According to MACE-MPA-0 (machine-learned potential), Al2La4O (I4/mmm) (remark: without LO-TO splitting) has a maximum zone-center phonon frequency (no LO-TO splitting) of 290 cm^-1.
At the TASK level, C8H7BrSe2 (P-1) (remark: doubtful) shows a hole conductivity effective mass (directional harmonic mean) of 2.427 mₑ.
According to WC, CsMoO6S (P312) has a calculated energy gap of 0.0 eV.
According to rev-vdW-DF2, Pt2S5SeTi (Cm) (+1.5% uniaxial strain along [100]) has an elastic strain energy of 0.225 meV per atom and a uniaxial stress (tension positive) of 0.359 GPa.
According to SevenNet-l3i5+D3(BJ) (machine-learned potential), Xe (P63/mmc) has a polycrystalline shear modulus in the Voigt-Reuss-Hill approximation of 0.91 GPa, a Hill-averaged Young's modulus of 2.62 GPa, an E − E_fcc of 0.06 meV per atom and a ν_VRH of 0.434.
At the HSE06 level, Mg5TiZr4 (P4/mmm) (+1% biaxial strain in the (001) plane) shows a calculated energy gap of 0.0 eV.
According to HSE06+D3(BJ), C5H4N2O2 (P21/m) (at 1 GPa) (remark: doubtful) has a hole conductivity effective mass (directional harmonic mean) of 5.846 mₑ.
At the PBEsol level, Mn4Pt3 (R3) (remark: not the ground state; doubtful: the cells may be in different spin or electronic states, so their differences needn't come from the stated change) shows a mean atomic volume of 14 Å^3/atom.
At the PBEsol level, Ba4Ge3Si (Cm) (-1.6% uniaxial strain along [010]) shows a DOS near EF (about ±0.2 eV) of 0.369 states/eV per atom, an elastic strain energy of 1.655 meV per atom and a uniaxial stress (tension positive) of -1.039 GPa.
According to HSE06, Al2Ir3Mo (P4/mmm) (remark: doubtful: it includes the strain energy of another functional's geometry) has a ΔEf of -0.9 eV atom⁻¹.
At the r²SCAN level, CaLaMn4Ge4 (P4/mmm) (remark: doubtful) shows a ΔEf of -0.5 eV atom⁻¹.
According to HSE06+D3, B2Br3I3 (Pm) has a calculated minimum direct energy gap of 4.285 eV.
According to r²SCAN, Al3GeMnSiY3 (P-6) (no spin) (remark: doubtful: it includes the strain energy of another functional's geometry) has an E − EFM (FM-initialized reference) of 755.8 meV per Mn atom.
According to HSE06, AuSbSr2 (Fm-3m) has a ΔEf of -1.0 eV atom⁻¹.
According to r²SCAN, MoNi3 (P63/mmc) has a transverse wave speed cT in a polycrystalline solid of 3.185 km/s and an elastic Debye temperature θD of 469.6 K.
According to evGW0@r2SCAN, Ag4C4N4STe3 (Pm) (+4.5% biaxial strain in the (001) plane, other dimensions held) has a calculated minimum direct energy gap of 3.086 eV and a median energy of optical transitions of 6.908 eV.